Calculated properties

When orthorhombic Ag2BaGeSi (Fmm2) is calculated with r2SCAN+rVV10, the calculated energy band gap is 0.00 eV.
We ran HSE on hexagonal Al3Zn2IrY3 (P-62m) and found that its calculated energy band gap is 0.00 eV.
When rhombohedral CuCo3Ta2 (R-3m) (+4.5% [0001]/[1-100] shear strain) is calculated with HSE, the calculated energy band gap is 0.00 eV.
When CuF3 (C2/m) (-1.6% biaxial strain in the (001) plane) is calculated with HSE06+D3(BJ), the calculated energy band gap is 3.78 eV.
When monoclinic PtTeF2 (P21/m) is calculated with DSH, the calculated energy band gap is 2.24 eV.
We ran r2SCAN-L on tetragonal Al3Rh2Ta (P4/mmm) and found that its calculated energy band gap is 0.00 eV.
We ran optB88-vdW on tetragonal Ag3Sc2 (I4/mmm) (pressurized to 2.5 GPa) and found that its calculated energy band gap is 0.00 eV.
We ran HISS on monoclinic W4TaHfC4 (P2/m) and found that its calculated energy band gap is 0.00 eV.
Experiment gives KTaO3 (Pm-3m) a band gap of 3.62 eV (cubic perovskite, 286 K, second of two analyses of same data, Faraday effect). We ran RS-DDH on KTaO3 (Pm-3m) (started as P4mm) and found that its calculated energy band gap is 3.90 eV.
We ran HSE on orthorhombic Zr3La (Pmm2) and found that its calculated energy band gap is 0.00 eV.
We ran BLYP on monoclinic FeCo2 (C2/c) (under uniaxial strain of +2.4% in the [010] direction) and found that its calculated energy band gap is 0.00 eV.
When trigonal Sn2Au2LaBa (P-3m1) (under uniaxial strain of +1.5% in the [0001] direction) is calculated with HSE, the calculated energy band gap is 0.00 eV.